Computed values

We ran rev-vdW-DF2 on DEZ adsorbed on the clean Ag(111) surface (molecularly adsorbed at 0.87 per nm²) and found that its min. d(Zn–Ag), adsorbate Zn to surface Ag is 2.79 Å.